Computed values

When the (001) surface of BiZrO4 (P-1) (ending in O over BiO, from the bulk band edges) is calculated with DFT-r2SCAN, the electron affinity is 4.73 eV.